DFT results

PBE0 predicts that BiMnO3 (C2/c) has a m_spin(Mn) of 3.34 Bohr magnetons. Experimentally, BiMnO3 (monoclinic perovskite, C2) has an ordered moment of 3.2 μB (for Mn, 20 K, neutron powder diffraction).